Task: estimate the r2SCAN+rVV10 result for an isolated slab with 4 metal-atom layers built from bulk ferroelectric Pca21 Hf0.5Zr0.5O2 in the (011) orientation (polar axis c, Hf and Zr in alternate planes, with 1 × (OH⁻ added on the positive face and H⁺ added on the negative face) per 37 Å² cell) (remark: not checked against measurements; the bare film is only metastable; sensitive to the arrangement of H).
Answer: ionisation energy change ΔIE from the bare film (bulk band-edge reference, two-face average) 0.20 eV

Q: What does HSE06 on r2SCAN+rVV10 geometries give for an unsupported (100) nanosheet comprising 6 cationic layers of antipolar Pbca-ZrO2 (indexed on a 10.1 × 5.3 × 5.1 Å cell, with 1 NH3 taken up on each face per 27 Å² cell) (remark: not checked against measurements; the bare film is only metastable; sensitive to the arrangement of H)?
A: The ionisation energy change ΔIE from the bare film (bulk band-edge reference, two-face average) is -2.03 eV.

Q: What does one-shot HSE06 on r2SCAN+rVV10 orbitals and geometries give for a free-standing (100) film of 6 cation layers cut from cubic (fluorite, Fm-3m) CeO2 (with 1 HCl taken up on each face per 29 Å² cell) (remark: not checked against measurements; sensitive to the arrangement of H)?
A: The ionisation energy change ΔIE from the bare film (bulk band-edge reference, two-face average) is 0.64 eV.

Q: What does r2SCAN+rVV10 give for an unsupported (100) nanosheet comprising 6 cationic layers of antipolar Pbca-HfO2 (indexed on a 10.0 × 5.2 × 5.0 Å cell, with 3 H2O taken up on each face per 26 Å² cell) (remark: not checked against measurements; the bare film is only metastable; some molecules are loosely bound and turn easily; sensitive to the arrangement of H)?
A: The ionisation energy change ΔIE from the bare film (bulk band-edge reference, two-face average) is -0.09 eV.